First-principles data

- RuCoAl2 (space group Cmmm, no. 65): MACE-MPA-0 (machine-learned potential) lowest Γ-point phonon frequency excluding acoustic modes (imaginary reported as negative) 157.4 cm⁻¹
- Mg2Hg2SSeTe2 (space group Cmm2, no. 35): DFT (LDA) E_form -0.61 eV/atom
- Al2PSb (space group P3m1, no. 156): PBEsol on HSE06 bands + SOC isotropic average of the electron mobility at T = 300 K 1728 cm² V⁻¹ s⁻¹, μ_n (⊥ c, T = 300 K) 1920 cm² V⁻¹ s⁻¹, c-axis electron mobility at 300 K 1343 cm² V⁻¹ s⁻¹, 300 K hole mobility μ_p, avg. over crystal directions 573.2 cm² V⁻¹ s⁻¹, μ_h in the basal plane at 300 K 795.5 cm² V⁻¹ s⁻¹, μ_h along c at 300 K 128.6 cm² V⁻¹ s⁻¹
- RbPtO6I (space group P312, no. 149), biaxial ε_∥ = +0.8%, (11-20) plane: PET-OMat-S (machine-learned potential) mean atomic volume 17.4 Å³/atom